Bi9I2 (P21/m), r2SCAN structure, axes b < a < c
functional: r2SCAN meta-GGA
remark: without dispersion, so weakly bound layers or chains may lie too far apart
product ρλ of resistivity and mean free path (constant mean free path, from the conductivity's mean over directions): 61.9 ×10⁻¹⁶ Ω m²

α-PbO2-type TiO2 supercell (8 formula units) containing 1 Be on the Ti sublattice and 1 oxygen vacancy, lowest-energy configuration found, zero stress
functional: GGA-PBEsol
remark: the same calculation in r2SCAN+rVV10 missed its lab check; the α-PbO2-type cell is partly reconstructed; these methods wrongly put other TiO2 phases below rutile; the α-PbO2-type cell's phonons weren't tested
energy relative to the rutile phase: -18.2 meV per formula unit

amorphous ternary oxide containing indium and zinc in a mole ratio of 1 to 1, 11 non-hydroxyl O atoms (those within 4 Å of the defect) at interstitial H (charge +1; as a hydroxyl; nearest metals In at 2.5 Å, In at 2.6 Å, In at 2.9 Å, In at 3.2 Å and Zn at 3.2 Å)
functional: r2SCAN meta-GGA
remark: not checked against measurements; a learned potential made the glass; includes a lasting rearrangement of the glass; without the cell's charged background, about 0.2 eV higher per unit of positive charge
mean initial-state O 1s binding-energy shift (relative to the same atoms without the defect): -0.03 eV

single H2 molecule on suspended graphene with one H-terminated nanopore (one six-atom ring missing, one H on each of 6 rim atoms), at the vdW adsorption minimum
functional: r2SCAN+rVV10
distance of its centre of mass from the sheet's mid-plane: 2.14 Å
lateral distance of its centre of mass from the defect's centre: 0.03 Å
acute angle between the molecule's axis and the sheet's normal: 87 degrees
Bader charge of the molecule: 0.00 e
shortest distance from the molecule's H to the sheet's H: 2.59 Å
H-H bond length in the molecule: 0.744 Å

gas-phase reaction Al(CH2tBu)Cl2 → AlCl2 + CH2tBu
functional: a collision-limit estimate on PBE0-D3(BJ)
remark: not checked against measurements
log10 of an upper bound on the high-pressure rate constant in s⁻¹ (200 °C): -15.7
log10 of an upper bound on the high-pressure rate constant in s⁻¹ (300 °C): -9.5
log10 of an upper bound on the high-pressure rate constant in s⁻¹ (400 °C): -5.1

AlN(10-10), with one OH on each top Al and one H on each top N, after adsorbing 2.2 HF per nm², cell area 0.93 nm²
functional: r2SCAN+rVV10
remark: a rebuilt layer, which a real surface needn't reach; the starting surface has a lower form
highest occupied level of the slab's upper half (relative to vacuum): -6.08 eV
lowest unoccupied level of the slab's upper half (relative to vacuum): -1.12 eV

amorphous indium gallium zinc oxide (In:Ga:Zn = 5:1:3 in atomic ratio) with interstitial oxygen, at a site where it rests at charge 0 as a peroxide ion, with O bonded to Ga at 1.92 Å, In at 2.46 Å, In at 2.61 Å, and O bonded to Zn at 2.11 Å, In at 2.15 Å
functional: DD-PBE0
remark: a learned potential made the glass; not checked against measurements, and a related check on crystals missed; one site in one model
transition level below conduction band (0/-2): 1.08 eV
transition level above valence band (0/-2): 1.71 eV

75% Zr-substituted polar orthorhombic HfO2 (Pca21) with layer-by-layer dopant filling of adjacent cation planes normal to b, stress-free Zr24Hf8O64 supercell, uniform polarization switching with interchange of the polar and nonpolar layers
functional: GGA-PBEsol
remark: the same calculation in r2SCAN+rVV10 missed its lab check; another path to the same state is lower; real films switch at far lower fields
intrinsic coercive field from the path's steepest slope (forward): 17.1 MV/cm
intrinsic coercive field from the path's steepest slope (backward): 17.0 MV/cm

the gas-phase dissociative electron attachment e⁻ + RuOBr4 → RuOBr3 + Br⁻
functional: ωB97M-V//ωB97X-D3(BJ)
remark: not checked against measurements
thermochemical threshold energy at 0 K: -2.32 eV

HfO2/SiO2 on Si(001) (model 2), O atom (bonded to 1 Si at 1.64 Å and 2 Hf at 2.10 to 2.40 Å; 1.3 Å into the amorphous SiO2 from the SiO2/HfO2 interface nearest the channel's upper face) in a stack
functional: HSE06 ΔSCF
remark: atoms' shifts narrowly missed their lab check; one small model of the interface
core-level O 1s binding-energy shift (relative to the mean line inside the amorphous SiO2 on the channel's upper face): -0.43 eV

Ta2N (P-31m, trigonal), aluminum diffusion by exchange with a vacancy, substitutional on the Ta site, paired with V_Ta
functional: RPBE on r2SCAN geometries
remark: not checked against measurements; activation energies built on it missed their lab check
migration barrier (within the (001) plane): 3.28 eV
upper bound on the migration barrier (in all three dimensions): 3.70 eV
top of the highest hop in which the guest moves (above the lowest guest-vacancy pair): 0.77 eV

gas-phase reaction BMe(OMe)2 → BMe(OMe) + OMe
functional: a collision-limit estimate on PBE0-D3(BJ)
remark: not checked against measurements
log10 of an upper bound on the high-pressure rate constant in s⁻¹ (200 °C): -39.5
log10 of an upper bound on the high-pressure rate constant in s⁻¹ (300 °C): -29.2
log10 of an upper bound on the high-pressure rate constant in s⁻¹ (400 °C): -22.0

bare m-ZrO2(-111) surface, C atom (bonded to H, 2 C and Ru, and to Zr of the surface) of intact adsorbed Ru(EtCp)2, surface concentration Γ = 0.75 nm⁻²
functional: PBEsol ΔSCF on r2SCAN+rVV10 geometries
remark: its lab check passed, but had no case like this
core-level C 1s binding energy (from the vacuum level of the adsorbate-free surface, calibrated to one measured line): 289.91 eV

alpha-Al2O3 (R-3c), Pt on Al's site, charge -3, atom: O with 3 Al at 1.78 to 1.88 Å, 1 Pt at 1.96 Å and 1 O at 2.23 Å, 2.0 Å from the defect
functional: r2SCAN ΔSCF
remark: such values missed their lab check
core-level O 1s binding-energy shift (relative to the perfect crystal): -1.68 eV
initial-state part of the O 1s shift (relative to the perfect crystal): -1.47 eV
final-state (screening) part of the O 1s shift (relative to the perfect crystal): -0.21 eV

zinc-blende GaAs (F-43m, cubic), vanadium on the gallium site, using elemental reference phases for the atomic chemical potentials
functional: HSE06 hybrid DFT
remark: a hybrid suits this metal reservoir poorly; not checked against measurements
formation energy with Fermi level in mid gap: 0.31 eV
most stable charge with Fermi level in mid gap: 0.00 e
formation energy with Fermi level at valence band top (charge 0): 0.31 eV
formation energy with Fermi level at valence band top (charge -1): 1.55 eV

elementary step Ta(NH)Cl2* → Ta(NH)Cl* + Cl* on the N-terminated (10-11) surface of ε-phase TaN
functional: harmonic transition-state theory on rev-vdW-DF2
remark: this method missed its lab check on barriers; the barrier may be far too high, as the path may not begin at the reactant's lowest pose
log10 of the forward rate constant in s⁻¹ (200 °C): 6.1
log10 of the forward rate constant in s⁻¹ (300 °C): 7.3
log10 of the forward rate constant in s⁻¹ (400 °C): 8.1
log10 of the backward rate constant in s⁻¹ (300 °C, per site at unit coverages): 6.0

C15 CuBe2
functional: r2SCAN meta-GGA
remark: not checked against measurements
squared Drude plasma energy: 34.6 eV²

dissociative electron attachment to gas-phase ZrOBr2 yielding Br⁻ and ZrOBr
functional: r2SCAN-D4//ωB97X-D3(BJ)
remark: not checked against measurements
thermochemical threshold energy at 0 K: 1.07 eV

H/4H-SiC(0001) at a coverage of one H on every surface Si site, etch step (*C)3SiH + HF(g) + H2O(g) → (*C)3SiF + H2(g) + H2O(g) (HF replacing H, with H2O as the proton's relay), in-plane cell area of 0.98 nm²
functional: transition-state theory on r2SCAN+rVV10
remark: this method missed its lab check on barriers; on the hexagonally stacked one of this polytype's two terraces
log10 of the rate constant of crossing the barrier in s⁻¹ (from the adsorbed state, 25 °C): -12.0
log10 of the rate constant of crossing the barrier in s⁻¹ (from the adsorbed state, 250 °C): -2.6
log10 of the rate constant of crossing the barrier in s⁻¹ (from the adsorbed state, 600 °C): 2.3

Al-O cleavage by aqueous HO2⁻ (O-O bond preserved) in an Al(OH)2(H2O)-OAl(OH)2(H2O) cluster representing Al2O3, 3 additional explicit water molecules, 1 M etchant, pathway in which the metal first binds the incoming group
functional: ωB97M-V/C-PCM//B3LYP-D4
remark: this method missed its lab check; in ωB97M-V/SMD it lies below a neighboring minimum, so is no barrier from that side; includes the metal's uptake of water; the metal may hold too few waters; forms with a further bridge, which can be much lower, were left out
Gibbs energy of the first transition state relative to the separated reactants (Al-O forms, 25 °C): -47.1 kJ/mol
Gibbs energy of the second transition state relative to the separated reactants (2 H transfers, 25 °C): -46.0 kJ/mol

low-density a-InGaZnO4 model with ρ = 5.24 g·cm⁻³, O atom (bonded to 2 In and 1 Ga; 3.87 Å from the defect) at an O vacancy (charge +2; the missing O was bonded to 1 In and 2 Ga; nearest metals Ga at 1.9 Å, Ga at 2.0 Å, In at 2.6 Å, In at 3.0 Å and Zn at 3.5 Å)
functional: r2SCAN meta-GGA
remark: such values missed their lab check; a learned potential made the glass
quadrupole coupling C_Q of ¹⁷O: 4.04 MHz
field-gradient asymmetry η: 0.64

bixbyite In2O3, magnesium on the indium site, charge 0, spin 1/2, on the In site with 6 O at a mean 2.19 Å, about C2 symmetry, nucleus: In with 6 O at 2.12 to 2.24 Å, 4.45 Å from the atom with the most spin, mean of 2 alike
functional: HSE06 hybrid DFT
remark: a lower, rearranged state exists
quadrupole coupling eQVzz/h of ¹¹⁵In: 141 MHz
field-gradient asymmetry η: 0.70
net spin on the atom (in its Voronoi cell): 0.000 electrons

H atom transfer from adsorbed SiHCl2 to the Si-terminated TaSi2(10-12) surface, leaving SiCl2*
functional: optB88-vdW//rev-vdW-DF2
remark: the same calculation in rev-vdW-DF2 missed its lab check
activation barrier from the adsorbed reactant: 0.22 eV

gaseous Ta(NtBu)(NMe2)3, name: (tert-butylimido)tris(dimethylamido)tantalum
functional: B2GP-PLYP-D3(BJ)//ωB97X-D3(BJ)
remark: not checked against measurements; the ion is at best metastable
adiabatic electron affinity: -0.55 eV
anion vertical detachment energy: 0.43 eV

gaseous acetylacetone (enol) (Hacac), C atom (bonded to 3 H and C; C-C 1.49 Å), one molecule in free space
functional: r2SCAN ΔSCF on r2SCAN+rVV10 geometries
core-level C 1s binding energy (from the vacuum level, calibrated to one measured line): 291.21 eV
core-level C 1s binding-energy shift (relative to C bonded to 4 H in gaseous CH4): 0.37 eV
initial-state part of the C 1s shift (relative to C bonded to 4 H in gaseous CH4): 0.96 eV
final-state (screening) part of the C 1s shift (relative to C bonded to 4 H in gaseous CH4): -0.59 eV

HfSi2 (Cmcm, orthorhombic), vacancy-mediated Hf self-diffusion jump, jump vector (0, -0.21, -0.5) in fractional coordinates, jump length 3.58 Å
functional: RPBE + a wind-force scattering model
remark: the same calculation in r2SCAN missed its lab check; another atom leaves its site on the way; its sign is often wrong in transition metals
electron-wind coefficient K, the wind's effective charge times the resistivity (negative if pushed along the electron flow) (current along the jump): 23 μΩ cm

gas-phase reaction ZrEtCl3 → ZrHCl3 + C2H4
functional: transition-state theory on ωB97M-V//PBE0-D3(BJ)
remark: not checked against measurements; the saddle lies below the separated products
log10 of the high-pressure rate constant in s⁻¹ (200 °C): -0.9
log10 of the high-pressure rate constant in s⁻¹ (300 °C): 1.5
log10 of the high-pressure rate constant in s⁻¹ (400 °C): 3.1

low quartz (SiO2), carbon on the oxygen site complexed with aluminum on the silicon site, net charge +3 e
functional: r2SCAN meta-GGA
remark: such values missed their lab check
initial-state O 1s binding-energy shift from the perfect crystal (one atom 4.3 Å from the defect's centre): 2.67 eV
initial-state Si 2p binding-energy shift from the perfect crystal (one atom 4.7 Å from the defect's centre): 3.21 eV

monoclinic (P21/c) HfO2 with Gd on 12.5% of the cation sites and compensating vacancies on 3.12% of the O sites, stress-free, one quasi-random Hf28Gd4O62 cell
functional: DFT-LDA
remark: not checked against measurements
shortest edge of the pseudocubic cell: 5.105 Å
middle edge of the pseudocubic cell: 5.166 Å
longest edge of the pseudocubic cell: 5.253 Å

Ni_Si in MoSi2(112) (tetragonal phase, Si termination, depth 2.5 Å)
functional: r2SCAN+rVV10 on rescaled rev-vdW-DF2 geometries
remark: the same calculation in rev-vdW-DF2 missed its lab check on pure metals
substitution energy (Ni taken from ferromagnetic solid Ni, Si returned to solid Si): 1.29 eV
segregation energy (from the like site 4.4 Å deep, negative if this site is favored): -0.60 eV

substitutional N at the O site in a-InGaZnO with In:Ga:Zn = 1:1:2, on a fourfold-coordinated O site with Zn (1.96, 1.97, 2.12 Å) and In (2.17 Å) neighbors in the pristine host
functional: r2SCAN meta-GGA
remark: a learned potential made the glass; not checked against measurements, and a related check on crystals missed; the RPA puts such levels lower in energy; one site in one model
transition level below conduction band (+1/-1): 0.93 eV

an extra Cu atom in organosilicate glass (SiCOH) with one methyl group to each Si, charge +2, Fermi level at mid-gap, mean over cells' lowest sites
functional: HSE06 on r2SCAN geometries
remark: not checked against measurements; the glass is a bond-switching model
solution energy (against a free Cu atom): 1.96 eV